Computed values

| compound | space group | theory | remark | theoretical minimum direct band gap [eV] |
|---|---|---|---|---|
| Ba2NdAlO5 | P21 | hybrid DFT (HSE06) | 4f levels left out | 5.39 |